Simulation summary

Formula & System & Method & Remark & Fermi level, counted upwards from the conduction band minimum, at which the ion takes two electrons and parts into a neutral O vacancy and a distant ion (charge +1) [eV] \\
\hline
F_O in a-InGaZnO4 (cooling rate 3 K/ps) & O site with Ga–O = 1.85 Å and Zn–O = 2.03, 2.07, 2.09 Å before defect formation & HISS & a learned potential made the glass; not checked against measurements; one site in one model & 0.58 \\